Calculated properties

With PET-OMat-S (machine-learned potential), we obtain for ZnPd$_4$La (No. 65) (-3% biaxial strain in the (100) plane) (remark: without LO-TO splitting) a highest phonon wavenumber at q = 0 (without LO–TO splitting) of 259 cm-1.
With GFN1-xTB (tight binding), we obtain for Al$_2$Ga$_2$NP$_3$ (No. 5) (remark: without LO-TO splitting) a highest phonon wavenumber at q = 0 (without LO–TO splitting) of 441 cm-1.
With SevenNet-l3i5 (machine-learned potential), we obtain for ordered In$_{0.5}$Al$_{0.5}$P$_{0.5}$As$_{0.5}$ (No. 160) (remark: without LO-TO splitting) a highest phonon wavenumber at q = 0 (without LO–TO splitting) of 410 cm-1.
Calculations on Be$_2$HgPbTe$_4$ (No. 156) with DFT-PBEsol (remark: without LO-TO splitting) yield a highest phonon wavenumber at q = 0 (without LO–TO splitting) of 448 cm-1.
With DFT-PBEsol, we obtain for ordered Si$_{0.3}$Ge$_{0.7}$ (No. 160) (+1% biaxial strain in the (0001) plane) (remark: without LO-TO splitting) a highest phonon wavenumber at q = 0 (without LO–TO splitting) of 455 cm-1.
With HSE06+D3(BJ), we obtain for WHfS4 (P-6m2) (remark: without LO-TO splitting) a highest phonon wavenumber at q = 0 (without LO–TO splitting) of 433 cm-1.
Calculations on SnTaBa$_2$O$_6$ (No. 225) with MACE-MPA-0 (machine-learned potential) (remark: without LO-TO splitting) yield a highest phonon wavenumber at q = 0 (without LO–TO splitting) of 614 cm-1.
Calculations on RhPt$_3$ (No. 221) (on the lattice of Mn3Rh) with DFT (r2SCAN) (remark: without LO-TO splitting) yield a highest phonon wavenumber at q = 0 (without LO–TO splitting) of 373 cm-1.
With rev-vdW-DF2, we obtain for MgGeN$_2$ (magnesium germanium nitride) (No. 160) (remark: without LO-TO splitting) a highest phonon wavenumber at q = 0 (without LO–TO splitting) of 817 cm-1.
With hybrid DFT (HSE06), we obtain for TlBaO$_6$I (No. 149) (remark: without LO-TO splitting) a highest phonon wavenumber at q = 0 (without LO–TO splitting) of 716 cm-1.
With DFT (r2SCAN), we obtain for Al$_2$GaN$_3$ (No. 156) (+1% biaxial strain in the (0001) plane) (remark: without LO-TO splitting) a highest phonon wavenumber at q = 0 (without LO–TO splitting) of 789 cm-1.
Calculations on Mg$_3$PbSSe$_3$ (No. 25) with PET-OMat-S (machine-learned potential) (remark: without LO-TO splitting) yield a highest phonon wavenumber at q = 0 (without LO–TO splitting) of 301 cm-1.
Calculations on ordered ZnSn$_{0.75}$Ge$_{0.25}$N$_2$ (No. 1) (at 10 GPa) with PET-OMat-S+D3(BJ) (machine-learned potential) (remark: without LO-TO splitting) yield a highest phonon wavenumber at q = 0 (without LO–TO splitting) of 733 cm-1.
With DFT-PBEsol, we obtain for Ti5Cu3 (P-4m2) (remark: without LO-TO splitting) a highest phonon wavenumber at q = 0 (without LO–TO splitting) of 286 cm-1.
With DFT-PBEsol, we obtain for GaYCO (No. 166) (-1.5% uniaxial strain along [1-100]) (remark: without LO-TO splitting) a highest phonon wavenumber at q = 0 (without LO–TO splitting) of 650 cm-1.
Calculations on VWGeSi$_3$ (No. 8) with PET-OMAD-S (machine-learned potential) (remark: without LO-TO splitting) yield a highest phonon wavenumber at q = 0 (without LO–TO splitting) of 402 cm-1.
With MEAM (force field), we obtain for PtCu3 (Pm-3m) (+3% uniaxial strain along [110]) (remark: without LO-TO splitting) a highest phonon wavenumber at q = 0 (without LO–TO splitting) of 201 cm-1.
Calculations on purple plague (gold dialuminide) (No. 225) with DFT (LDA) (remark: without LO-TO splitting) yield a highest phonon wavenumber at q = 0 (without LO–TO splitting) of 271 cm-1.
With hybrid DFT (HSE06), we obtain for ordered BaTeSe$_{0.5}$S$_{0.5}$ (No. 1) (remark: without LO-TO splitting) a highest phonon wavenumber at q = 0 (without LO–TO splitting) of 312 cm-1.
Calculations on Lu$_3$O$_4$Br (No. 123) with DFT-PBEsol (remark: without LO-TO splitting) yield a highest phonon wavenumber at q = 0 (without LO–TO splitting) of 568 cm-1.
With DFT (r2SCAN), we obtain for Lu4Pd3PtBi4 (P-43m) (remark: without LO-TO splitting) a highest phonon wavenumber at q = 0 (without LO–TO splitting) of 148 cm-1.
Calculations on Al$_3$Au$_5$ (No. 65) with DFT-PBEsol (remark: without LO-TO splitting) yield a highest phonon wavenumber at q = 0 (without LO–TO splitting) of 294 cm-1.
Calculations on Zr5Zn (P4/mmm) with DFT-PBEsol (remark: without LO-TO splitting) yield a highest phonon wavenumber at q = 0 (without LO–TO splitting) of 195 cm-1.
With PET-OMAD-S (machine-learned potential), we obtain for ordered W$_{0.8}$Mo$_{0.2}$C (No. 38) (remark: without LO-TO splitting) a highest phonon wavenumber at q = 0 (without LO–TO splitting) of 693 cm-1.
With r2SCAN+rVV10, we obtain for Sn$_2$CaBr$_6$ (No. 166) (remark: without LO-TO splitting) a highest phonon wavenumber at q = 0 (without LO–TO splitting) of 234 cm-1.
With DFT-PBEsol, we obtain for Sn$_3$CdSe$_4$ (No. 123) (+1.5% shear strain between [100] and [001]) (remark: without LO-TO splitting) a highest phonon wavenumber at q = 0 (without LO–TO splitting) of 147 cm-1.
With hybrid DFT (HSE06), we obtain for PdLaTe (No. 187) (remark: without LO-TO splitting) a highest phonon wavenumber at q = 0 (without LO–TO splitting) of 187 cm-1.
With hybrid DFT (HSE06), we obtain for ScTe (scandium monotelluride) (No. 194) (+1.6% biaxial strain in the (0001) plane, other dimensions held) (remark: without LO-TO splitting) a highest phonon wavenumber at q = 0 (without LO–TO splitting) of 212 cm-1.
Calculations on SrCa2Te3 (P-3m1) with GAM (remark: without LO-TO splitting) yield a highest phonon wavenumber at q = 0 (without LO–TO splitting) of 199 cm-1.
With PET-OMAD-S (machine-learned potential), we obtain for AlIn$_2$Lu (No. 123) (remark: without LO-TO splitting) a highest phonon wavenumber at q = 0 (without LO–TO splitting) of 208 cm-1.
With Stillinger-Weber (force field), we obtain for ordered Cd$_{0.2}$Hg$_{0.8}$Se$_{0.8}$Te$_{0.2}$ (No. 8) (remark: without LO-TO splitting) a highest phonon wavenumber at q = 0 (without LO–TO splitting) of 235 cm-1.
Calculations on Fe$_3$Ni (No. 47) with DFT-PBEsol (remark: doubtful; without LO-TO splitting) yield a highest phonon wavenumber at q = 0 (without LO–TO splitting) of 289 cm-1.